First-principles data

Crystal & Symmetry & System & Theory & Result \\
\hline
Cs₂As₂P & Fmmm & - & vdW-DF3-opt1 & mean electron mass 0.53 m_e \\
H₄MnPO₅F & P1̄ & - & r2SCAN+rVV10 & largest spin moment on one atom 4.426 μB \\
Ga₆AlP₇ & Imm2 & silicon-for-phosphorus substitution (site 4 of 4), 1 in 14 & HSE06 & calculated widest gap near the Fermi level 1.506 eV; calculated gap between filled and empty levels 0.000 eV \\
Mg₈O₂AsS₅ & Cc & middle pair & AM05 & net spin moment of the cell 2 μB; largest spin moment on one atom 0.329 μB \\